Computed values

Within PBEsol, SrLaAuSTe2 (space group Cmcm) is found to have a polycrystalline transverse sound velocity of 1.984 km/s and a Θ$_D$ (elastic) of 216.6 K.
AgSrI$_2$Br (space group C2, #5) was studied in PBEsol, where its polycrystalline transverse sound velocity equals 1.250 km/s and its Θ$_D$ (elastic) equals 128.4 K.
BiNb$_2$Ta$_3$ (space group Cmmm, #65) was studied in SevenNet-l3i5 (machine-learned potential) (remark: doubtful: it relaxed to a cell whose proportions differ from the given one's by over 8%), where its polycrystalline transverse sound velocity equals 1.116 km/s and its Θ$_D$ (elastic) equals 141.4 K.
SnCdAgCuS$_2$Se$_2$ (space group P1, #1) was studied in PBEsol, where its polycrystalline transverse sound velocity equals 1.851 km/s and its Θ$_D$ (elastic) equals 216.0 K.